Calculated properties

crystal; symmetry; case; functional; remark; result; expt.
SrNiSnGe2; I4mm; neutral Sn-on-Ge antisite, 25-atom cell; HSE06 hybrid DFT; -; near-Fermi-level density of states (DOS, window half-width ≈ 0.4 eV) 0.297 states/eV per atom; -
Ba₂RhAuN; P4/mmm; -; mBEEF; -; near-Fermi-level density of states (DOS, window half-width ≈ 0.4 eV) 0.387 states/eV per atom; -
Mg₃Y₃Pt₂Al; P31m; neutral point defect Mg_Al, 54-atom cell; DFT (PBEsol); -; near-Fermi-level density of states (DOS, window half-width ≈ 0.4 eV) 0.684 states/eV per atom; -
CaMgLa₂; P4/mmm; point defect Sr_Ca, 1 in 8; AM05; -; near-Fermi-level density of states (DOS, window half-width ≈ 0.4 eV) 1.297 states/eV per atom; -
PtAgCuAl₃; Pmm2; -; r2SCAN meta-GGA; -; near-Fermi-level density of states (DOS, window half-width ≈ 0.4 eV) 0.382 states/eV per atom; -
PtNiPb₂O₆; R3; point defect Fe_Pb (site 2 of 2), 1 in 6; DFT (PBEsol); not the ground state; "near-Fermi-level density of states (DOS, window half-width ≈ 0.4 eV) 0.433 states/eV per atom; DOS spin polarization near E_F -12.15 %; total magnetization of the cell 9.14 μ_B; largest local spin magnetic moment μ_spin 3.747 μ_B"; -
B2 CoFe; -; -; DFT (PBEsol); -; "near-Fermi-level density of states (DOS, window half-width ≈ 0.4 eV) 0.870 states/eV per atom; DOS spin polarization near E_F -64.80 %; largest local spin magnetic moment μ_spin 2.736 μ_B"; ordered moment 3 μB (CuZn type, for Fe, ordered state)
SrY₂Ag₂Al₇; R3̄m; -; HSEsol; -; near-Fermi-level density of states (DOS, window half-width ≈ 0.4 eV) 0.325 states/eV per atom; -
YScPd2; Fm-3m; neutral Y-on-Sc antisite, 32-atom cell; DFT-LDA; -; near-Fermi-level density of states (DOS, window half-width ≈ 0.4 eV) 0.702 states/eV per atom; -
Ba₄AuGa; P4/mmm; point defect La_Ba (next to 5 Ba and 4 Ga), 1 in 16; r2SCAN+SOC; -; near-Fermi-level density of states (DOS, window half-width ≈ 0.4 eV) 0.911 states/eV per atom; -
La₈As₄PSe₃; R3̄m; -; AM05; -; near-Fermi-level density of states (DOS, window half-width ≈ 0.4 eV) 0.356 states/eV per atom; -
CdI2-type hafnium(IV) telluride; -; -; HSEsol; -; near-Fermi-level density of states (DOS, window half-width ≈ 0.4 eV) 0.138 states/eV per atom; -
Ti2IrGe2; P4/mnc; -; HSE06 hybrid DFT; -; near-Fermi-level density of states (DOS, window half-width ≈ 0.4 eV) 0.474 states/eV per atom; -
TiZr₂TaSe₈; C2/m; -; r2SCAN+D3(BJ); -; near-Fermi-level density of states (DOS, window half-width ≈ 0.4 eV) 0.351 states/eV per atom; -
Ge2MnSe4; R-3m; Re substituting for Mn, 1 in 4; r2SCAN meta-GGA; -; "near-Fermi-level density of states (DOS, window half-width ≈ 0.4 eV) 0.315 states/eV per atom; DOS spin polarization near E_F 31.48 %; total magnetization of the cell 13.16 μ_B; largest local spin magnetic moment μ_spin 4.125 μ_B"; -
cobalt distannide; I4/mcm; point defect Ni_Co, 1 in 8; r2SCAN meta-GGA; -; near-Fermi-level density of states (DOS, window half-width ≈ 0.4 eV) 0.472 states/eV per atom; -